- Pd5Rh4V2Mg (P4/mmm, tetragonal): r2SCAN average volume per atom 14.2 A^3/atom
- UH6B (P-3m1, trigonal): PBE formation enthalpy -0.14 eV atom⁻¹